Computed values

Compound & Symmetry & Case & Theory & Result \\
\hline
Na2PdAs2 & P21/c & - & r²SCAN+rVV10 & formation energy -0.55 eV per atom \\
MoFe3 & P63/mmc & - & DFT (PBEsol) & largest atomic moment 0.41 μB; magnetisation 0.28 T; size of the spin polarisation at Fermi level 29 %; lead of parallel spins over the best other order 5 meV per magnetic atom \\
Ni2ScRuO6 & R3 & transition: Curie & r²SCAN linear response & Curie-Weiss temperature by linear response -565 K; magnon bandwidth by linear response 182 meV; spin-wave stiffness by linear response 1881 meV Å² \\
VBO4 & I41/amd & - & DFT (PBE) & formation energy -2.12 eV per atom \\